When the reaction CHF2O(g) + e⁻ → HCOF⁺(g) + F⁻(g) + e⁻ (parent molecule: difluoromethoxy radical) is calculated with r2SCAN-D4//ωB97X-D3(BJ) (remark: not checked against measurements), the thermochemical threshold energy at 0 K is 10.09 eV.
When the gas-phase dissociative ionization e⁻ + nPrSH → CH3CH2CHSH + H⁺ + 2 e⁻ (parent molecule: 1-propanethiol) is calculated with ωB97M-V//ωB97X-D3(BJ) (remark: not checked against measurements), the thermochemical threshold energy at 0 K is 17.42 eV.
We ran r2SCAN-D4//ωB97X-D3(BJ) on the gas-phase dissociative ionization e⁻ + MoCp(OMe)2 → Mo(OMe)2 + Cp⁺ + 2 e⁻ (remark: not checked against measurements; a ground state's spin is unsure) and found that its thermochemical threshold energy at 0 K is 12.01 eV.
We ran ωB97M-V//ωB97X-D3(BJ) on the gas-phase dissociative electron attachment e⁻ + AlCl2(NMe3) → AlCl(NMe3) + Cl⁻ (remark: not checked against measurements) and found that its thermochemical threshold energy at 0 K is 0.03 eV.
When the gas-phase dissociative electron attachment e⁻ + Htfac → CH3C(O)CHCCF3⁻ + OH (parent molecule: trifluoroacetylacetone (enol)) is calculated with ωB97M-V//ωB97X-D3(BJ) (remark: not checked against measurements), the thermochemical threshold energy at 0 K is 2.48 eV.
We ran B2GP-PLYP-D3(BJ)//ωB97X-D3(BJ) on the gas-phase ion-pair formation e⁻ + SnCl3(NEtMe) → SnCl2(NEtMe)⁺ + Cl⁻ + e⁻ (remark: not checked against measurements) and found that its thermochemical threshold energy at 0 K is 7.58 eV.
We ran ωB97M-V//ωB97X-D3(BJ) on the ion-pair process e⁻ + RuCl3(NH2) → [RuCl3]⁻ + [NH2]⁺ + e⁻ (gas phase) (remark: not checked against measurements) and found that its thermochemical threshold energy at 0 K is 9.70 eV.
When the gas-phase dissociative electron attachment e⁻ + Si(iPr)F2 → SiF2⁻ + iPr is calculated with r2SCAN-D4//ωB97X-D3(BJ) (remark: not checked against measurements), the thermochemical threshold energy at 0 K is 1.07 eV.
When the gas-phase dissociative ionization e⁻ + InBr3(thf) → InBr3⁺ + THF + 2 e⁻ (thf: tetrahydrofuran) is calculated with B2GP-PLYP-D3(BJ)//ωB97X-D3(BJ) (remark: not checked against measurements), the thermochemical threshold energy at 0 K is 11.32 eV.
We ran B2GP-PLYP-D3(BJ)//ωB97X-D3(BJ) on the gas-phase dissociative electron attachment e⁻ + AlH(NEtMe) → AlH + NEtMe⁻ (remark: not checked against measurements) and found that its thermochemical threshold energy at 0 K is 1.94 eV.
We ran PBE0-D3(BJ)//ωB97X-D3(BJ) on the gas-phase ion-pair formation e⁻ + WCl5(NHMe2) → WCl5⁻ + HNMe2⁺ + e⁻ (remark: not checked against measurements) and found that its thermochemical threshold energy at 0 K is 6.06 eV.
When the gas-phase dissociative ionization e⁻ + InMeF(dmp) → InF(dmp) + CH3⁺ + 2 e⁻ (dmp: 3-dimethylaminopropyl) is calculated with B2GP-PLYP-D3(BJ)//ωB97X-D3(BJ) (remark: not checked against measurements), the thermochemical threshold energy at 0 K is 12.48 eV.
When dissociative electron ionisation of an isolated MgBr2 molecule giving neutral MgBr, Br⁺ and 2 outgoing electrons is calculated with B2GP-PLYP-D3(BJ)//ωB97X-D3(BJ) (remark: not checked against measurements), the thermochemical threshold energy at 0 K is 15.70 eV.
We ran ωB97M-V//ωB97X-D3(BJ) on the gas-phase dissociative electron attachment e⁻ + SnCl4(OMe2) → SnCl3(OMe2)⁻ (as loosely held pieces) + Cl (remark: not checked against measurements) and found that its thermochemical threshold energy at 0 K is -0.41 eV.
When the gas-phase dissociative ionization e⁻ + AlH2(OH) → AlH2⁺ + OH + 2 e⁻ is calculated with B2GP-PLYP-D3(BJ)//ωB97X-D3(BJ) (remark: not checked against measurements), the thermochemical threshold energy at 0 K is 12.58 eV.
When the gas-phase dissociative electron attachment e⁻ + RuCl(OH) → RuCl⁻ + OH is calculated with ωB97M-V//ωB97X-D3(BJ) (remark: not checked against measurements), the thermochemical threshold energy at 0 K is 2.39 eV.